| Formula | Symmetry | System | Functional | Remark | Result |
|---|---|---|---|---|---|
| chalcopyrite cadmium tin arsenide | I-42d | Bi-for-Cd substitution (Bi(Cd)), 1 in every 8 substituted | HSE | - | theoretical electronic gap between occupied and empty levels 0.000 eV |
| Sc4Pt2AgCu | R-3m | neutral Cu-on-Ag antisite, 32-atom cell, from the pure elements | GGA-PBEsol | - | formation enthalpy 0.0 eV |
| Ca3Mg4La | P4/mmm | (110) surface, 11.1 Å film | HSE | - | work function φ 3.1 eV |
| Ga2NbTa2 | P4/mbm | - | r²SCAN+SOC | - | D(E) averaged from about 0.2 eV below to about 0.2 eV above E_F 0.328 states/eV per atom |
| Al6GaAs7 | I-4m2 | neutral vacant As site (Va(As)) (site 2 of 4), 28-site supercell, all Δμ = 0 relative to the elemental phases | HSE | doubtful: it includes the strain energy of another functional's geometry | formation enthalpy 4.2 eV |
| NaC | Immm | (010) surface, 13.5 Å film | GGA-PBEsol | - | ionization potential (IP) 5.2 eV |
| BiFr2F6 (10-11) | P-3m1 | 7.6 Å slab | r²SCAN+SOC | doubtful: the average over energy may be far from the value at the Fermi level itself, and can even change the other way | D(E) averaged from about 0.2 eV below to about 0.2 eV above E_F 0.575 states/eV per atom |
| Au4Nb (10-11) | R-3m | 10.0 Å slab | DFT-LDA | doubtful: it includes the strain energy of another functional's geometry | γ_surf 1.8 J/m² |
| PdGdSb | - | (10-10) thin film, ca. 8 Å thick, outermost palladium exchanged for nickel | GGA-PBEsol | - | work function φ 4.5 eV |
| Al3V2 | P4/m | Ge-for-Al substitution (Ge(Al)) (next to 6 Al and 6 V), 1 in every 18 substituted | r²SCAN | - | D(E) averaged from about 0.4 eV below to about 0.4 eV above E_F 0.643 states/eV per atom |
| Ni3Mg2As (10-10) | P63/mmc | 12.9 Å slab | GGA-PBEsol | - | work function φ 4.1 eV |
| In4Sn | C2/m | Mg substituting for Sn, 1 in 6 | GGA-PBEsol | - | ΔE_sub 0.0 eV |
| Nb2CSe2 | P-3m1 | neutral interstitial C (C(i)), 35-site supercell, all Δμ = 0 relative to the elemental phases | r²SCAN+SOC | doubtful: it includes the strain energy of another functional's geometry | formation enthalpy 3.6 eV |
| HfMg2O4 | I41/amd | neutral vacant O site (Va(O)), 28-site supercell, all Δμ = 0 relative to the elemental phases | DFT-LDA | doubtful: it includes the strain energy of another functional's geometry | formation enthalpy 7.3 eV |
| AuCuRb2Br6 | I4/mmm | - | PET-OMat-S (machine-learned potential) | - | cell volume per atom 34 Å3/atom |
| ScAlO3 (scandium aluminate) | - | (010) thin film, ~8 Å thick, indexed on the ordered crystal's axes, outermost Sc replaced by Ga | HSE | - | theoretical energy gap 4.5 eV |